DFT results

Pb2Li7 (P-3m1), geometry optimized at the r²SCAN level; r2SCAN + Boltzmann transport with a constant mean free path (remark: this method missed its lab check; so anisotropic that a polycrystal's value can lie far from the mean); single-band carrier concentration at 295 K from the absolute value of the mean R_H: 0.676 ×10²² cm⁻³; Hall mobility per nanometre of carrier mean free path (T = 295 K): 3.79 cm²/(V s)
Cu4RbS3 (P4/mmm), geometry optimized at the r²SCAN level; PBEsol + Boltzmann transport with a constant mean free path (remark: the same calculation in r2SCAN missed its lab check; so anisotropic that a polycrystal's value can lie far from the mean); single-band carrier concentration at 295 K from the absolute value of the mean R_H: 0.612 ×10²² cm⁻³; Hall mobility per nanometre of carrier mean free path (T = 295 K): 3.40 cm²/(V s)
Sc3GaC (Pm-3m), r2SCAN structure; r2SCAN + spin-orbit coupling + Boltzmann transport with a constant mean free path (remark: the same calculation in r2SCAN missed its lab check; its Fermi surface is small, so slight doping could change this greatly); single-band carrier concentration at 295 K from the absolute value of the mean R_H: 0.0397 ×10²² cm⁻³; Hall mobility per nanometre of carrier mean free path (T = 295 K): 6.20 cm²/(V s)
Sn3ZnZr5 (P6_3/mcm), geometry optimized at the r²SCAN level; HSE06 + Boltzmann transport with a constant mean free path (remark: the same calculation in r2SCAN missed its lab check; so anisotropic that a polycrystal's value can lie far from the mean); single-band carrier concentration at 295 K from the absolute value of the mean R_H: 4.45 ×10²² cm⁻³; Hall mobility per nanometre of carrier mean free path (T = 295 K): 0.630 cm²/(V s)
Ga12PtY4 (Im-3m), geometry optimized at the r²SCAN level; r2SCAN + Boltzmann transport with a constant mean free path (remark: this method missed its lab check; the bands' parts of the mean Hall coefficient nearly cancel, so unequal scattering could change even its sign); single-band carrier concentration at 295 K from the absolute value of the mean R_H: 1.43 ×10²² cm⁻³; Hall mobility per nanometre of carrier mean free path (T = 295 K): 1.65 cm²/(V s)
Re2N (P6_3/mmc), geometry optimized at the r²SCAN level; LAK + Boltzmann transport with a constant mean free path (remark: the same calculation in r2SCAN missed its lab check); single-band carrier concentration at 295 K from the absolute value of the mean R_H: 3.17 ×10²² cm⁻³; Hall mobility per nanometre of carrier mean free path (T = 295 K): 1.75 cm²/(V s)
Rh4Ba3Ge16 (I4/mmm), geometry optimized at the r²SCAN level; r2SCAN + Boltzmann transport with a constant mean free path (remark: this method missed its lab check; the bands' parts of the mean Hall coefficient nearly cancel, so unequal scattering could change even its sign); single-band carrier concentration at 295 K from the absolute value of the mean R_H: 5.42 ×10²² cm⁻³; Hall mobility per nanometre of carrier mean free path (T = 295 K): 0.525 cm²/(V s)
Al3Pt2 (P-3m1), geometry optimized at the r²SCAN level; HSE06 + Boltzmann transport with a constant mean free path (remark: the same calculation in r2SCAN missed its lab check); single-band carrier concentration at 295 K from the absolute value of the mean R_H: 1.44 ×10²² cm⁻³; Hall mobility per nanometre of carrier mean free path (T = 295 K): 2.54 cm²/(V s)
Re2Lu (P6_3/mmc), geometry optimized at the r²SCAN level; r2SCAN + spin-orbit coupling + Boltzmann transport with a constant mean free path (remark: the same calculation in r2SCAN missed its lab check; the mean Hall coefficient's sign depends on the scattering that is assumed); single-band carrier concentration at 295 K from the absolute value of the mean R_H: 11.6 ×10²² cm⁻³; Hall mobility per nanometre of carrier mean free path (T = 295 K): 0.369 cm²/(V s)
CrB-type strontium monogermanide (Cmcm), at the r2SCAN equilibrium geometry, lattice constants ordered c < a < b; HSE06 + Boltzmann transport with a constant mean free path (remark: the same calculation in r2SCAN missed its lab check; so anisotropic that a polycrystal's value can lie far from the mean); single-band carrier concentration at 295 K from the absolute value of the mean R_H: 0.621 ×10²² cm⁻³; Hall mobility per nanometre of carrier mean free path (T = 295 K): 2.31 cm²/(V s)
SnCu3 (P6_3/mmc), geometry optimized at the r²SCAN level; r2SCAN + Boltzmann transport with a constant mean free path (remark: this method missed its lab check); single-band carrier concentration at 295 K from the absolute value of the mean R_H: 3.87 ×10²² cm⁻³; Hall mobility per nanometre of carrier mean free path (T = 295 K): 1.63 cm²/(V s)
B2 ScIr (Pm-3m), r2SCAN structure; PBEsol + Boltzmann transport with a constant mean free path (remark: the same calculation in r2SCAN missed its lab check); single-band carrier concentration at 295 K from the absolute value of the mean R_H: 2.92 ×10²² cm⁻³; Hall mobility per nanometre of carrier mean free path (T = 295 K): 0.840 cm²/(V s)
vasilite (Pd16S7), geometry optimized at the r²SCAN level; PBEsol + Boltzmann transport with a constant mean free path (remark: the same calculation in r2SCAN missed its lab check); single-band carrier concentration at 295 K from the absolute value of the mean R_H: 1.26 ×10²² cm⁻³; Hall mobility per nanometre of carrier mean free path (T = 295 K): 1.89 cm²/(V s)
Zr2Au (I4/mmm), r2SCAN structure; HSE06 + Boltzmann transport with a constant mean free path (remark: the same calculation in r2SCAN missed its lab check; the lattice has imaginary phonons at 295 K in one or more functionals); single-band carrier concentration at 295 K from the absolute value of the mean R_H: 1.14 ×10²² cm⁻³; Hall mobility per nanometre of carrier mean free path (T = 295 K): 2.63 cm²/(V s)
rock-salt ScS (Fm-3m), r2SCAN structure; PBEsol + Boltzmann transport with a constant mean free path (remark: the same calculation in r2SCAN missed its lab check); single-band carrier concentration at 295 K from the absolute value of the mean R_H: 3.54 ×10²² cm⁻³; Hall mobility per nanometre of carrier mean free path (T = 295 K): 2.04 cm²/(V s)
Cr5B3 (I4/mcm), geometry optimized at the r²SCAN level; PBEsol + Boltzmann transport with a constant mean free path (remark: the same calculation in r2SCAN missed its lab check); single-band carrier concentration at 295 K from the absolute value of the mean R_H: 4.97 ×10²² cm⁻³; Hall mobility per nanometre of carrier mean free path (T = 295 K): 1.65 cm²/(V s)
AlNaGe (P4/nmm), geometry optimized at the r²SCAN level; r2SCAN + spin-orbit coupling + Boltzmann transport with a constant mean free path (remark: the same calculation in r2SCAN missed its lab check; so anisotropic that a polycrystal's value can lie far from the mean); single-band carrier concentration at 295 K from the absolute value of the mean R_H: 0.0355 ×10²² cm⁻³; Hall mobility per nanometre of carrier mean free path (T = 295 K): 16.0 cm²/(V s)
MgCuAl2 (Cmcm), crystal structure from r2SCAN, cell edges a, c, b in order of increasing length; LAK + Boltzmann transport with a constant mean free path (remark: the same calculation in r2SCAN missed its lab check); single-band carrier concentration at 295 K from the absolute value of the mean R_H: 2.04 ×10²² cm⁻³; Hall mobility per nanometre of carrier mean free path (T = 295 K): 2.51 cm²/(V s)
ZnNi2Ge (Fm-3m), geometry optimized at the r²SCAN level; LAK + Boltzmann transport with a constant mean free path (remark: the same calculation in r2SCAN missed its lab check); single-band carrier concentration at 295 K from the absolute value of the mean R_H: 11.9 ×10²² cm⁻³; Hall mobility per nanometre of carrier mean free path (T = 295 K): 0.728 cm²/(V s)
LiGe (I4_1/a), geometry optimized at the r²SCAN level; HSE06 + Boltzmann transport with a constant mean free path (remark: the same calculation in r2SCAN missed its lab check; its Fermi surface is small, so slight doping could change this greatly); single-band carrier concentration at 295 K from the absolute value of the mean R_H: 0.0664 ×10²² cm⁻³; Hall mobility per nanometre of carrier mean free path (T = 295 K): 3.89 cm²/(V s)
triclinic Bi2Rh, r2SCAN-relaxed structure, a < b < c; r2SCAN + Boltzmann transport with a constant mean free path (remark: this method missed its lab check; without dispersion, so weakly bound layers or chains may lie too far apart; the bands' parts of the mean Hall coefficient nearly cancel, so unequal scattering could change even its sign); single-band carrier concentration at 295 K from the absolute value of the mean R_H: 0.661 ×10²² cm⁻³; Hall mobility per nanometre of carrier mean free path (T = 295 K): 1.25 cm²/(V s)
AlScGe (Cmcm), crystal structure from r2SCAN, cell edges a, c, b in order of increasing length; PBEsol + Boltzmann transport with a constant mean free path (remark: the same calculation in r2SCAN missed its lab check); single-band carrier concentration at 295 K from the absolute value of the mean R_H: 1.79 ×10²² cm⁻³; Hall mobility per nanometre of carrier mean free path (T = 295 K): 1.79 cm²/(V s)
MoTaN (P4/nmm), geometry optimized at the r²SCAN level; r2SCAN + spin-orbit coupling + Boltzmann transport with a constant mean free path (remark: the same calculation in r2SCAN missed its lab check; the lattice has imaginary phonons at 295 K in one or more functionals; so anisotropic that a polycrystal's value can lie far from the mean); single-band carrier concentration at 295 K from the absolute value of the mean R_H: 3.35 ×10²² cm⁻³; Hall mobility per nanometre of carrier mean free path (T = 295 K): 1.35 cm²/(V s)
PdBaAs2 (Cmcm), at the r2SCAN equilibrium geometry, lattice constants ordered c < a < b; PBEsol + Boltzmann transport with a constant mean free path (remark: the same calculation in r2SCAN missed its lab check; may not be converged; so anisotropic that a polycrystal's value can lie far from the mean); single-band carrier concentration at 295 K from the absolute value of the mean R_H: 1.56 ×10²² cm⁻³; Hall mobility per nanometre of carrier mean free path (T = 295 K): 1.70 cm²/(V s)
NiTaB (Cmcm), at the r2SCAN equilibrium geometry, lattice constants ordered c < a < b; HSE06 + Boltzmann transport with a constant mean free path (remark: the same calculation in r2SCAN missed its lab check; so anisotropic that a polycrystal's value can lie far from the mean); single-band carrier concentration at 295 K from the absolute value of the mean R_H: 2.16 ×10²² cm⁻³; Hall mobility per nanometre of carrier mean free path (T = 295 K): 1.53 cm²/(V s)
Ti3O (P312), geometry optimized at the r²SCAN level; r2SCAN + Boltzmann transport with a constant mean free path (remark: this method missed its lab check; the bands' parts of the mean Hall coefficient nearly cancel, so unequal scattering could change even its sign); single-band carrier concentration at 295 K from the absolute value of the mean R_H: 1.95 ×10²² cm⁻³; Hall mobility per nanometre of carrier mean free path (T = 295 K): 0.900 cm²/(V s)
MnP-type IrSi (Pnma), r2SCAN structure, axes b < a < c; r2SCAN + spin-orbit coupling + Boltzmann transport with a constant mean free path (remark: the same calculation in r2SCAN missed its lab check; the lattice has imaginary phonons at 295 K in one or more functionals; so anisotropic that a polycrystal's value can lie far from the mean); single-band carrier concentration at 295 K from the absolute value of the mean R_H: 1.17 ×10²² cm⁻³; Hall mobility per nanometre of carrier mean free path (T = 295 K): 3.07 cm²/(V s)
Ru5Ta3B2 (P4/mbm), geometry optimized at the r²SCAN level; r2SCAN + Boltzmann transport with a constant mean free path (remark: this method missed its lab check; so anisotropic that a polycrystal's value can lie far from the mean); single-band carrier concentration at 295 K from the absolute value of the mean R_H: 0.215 ×10²² cm⁻³
Ni3Sn2 (Pnma), r2SCAN structure, axes b < a < c; PBEsol + Boltzmann transport with a constant mean free path (remark: the same calculation in r2SCAN missed its lab check); single-band carrier concentration at 295 K from the absolute value of the mean R_H: 4.72 ×10²² cm⁻³; Hall mobility per nanometre of carrier mean free path (T = 295 K): 0.929 cm²/(V s)
tin monophosphide (SnP) (I4mm), geometry optimized at the r²SCAN level; r2SCAN + Boltzmann transport with a constant mean free path (remark: this method missed its lab check; so anisotropic that a polycrystal's value can lie far from the mean); single-band carrier concentration at 295 K from the absolute value of the mean R_H: 2.14 ×10²² cm⁻³; Hall mobility per nanometre of carrier mean free path (T = 295 K): 2.31 cm²/(V s)
Tl3Ca7N2 (Cmmm), at the r2SCAN equilibrium geometry, lattice constants ordered c < a < b; r2SCAN + spin-orbit coupling + Boltzmann transport with a constant mean free path (remark: the same calculation in r2SCAN missed its lab check; may not be converged; so anisotropic that a polycrystal's value can lie far from the mean); single-band carrier concentration at 295 K from the absolute value of the mean R_H: 1.07 ×10²² cm⁻³; Hall mobility per nanometre of carrier mean free path (T = 295 K): 2.13 cm²/(V s)
Ni3Lu2Si5 (Ibam), at the r2SCAN equilibrium geometry, lattice constants ordered c < a < b; r2SCAN + spin-orbit coupling + Boltzmann transport with a constant mean free path (remark: the same calculation in r2SCAN missed its lab check); single-band carrier concentration at 295 K from the absolute value of the mean R_H: 0.758 ×10²² cm⁻³; Hall mobility per nanometre of carrier mean free path (T = 295 K): 3.54 cm²/(V s)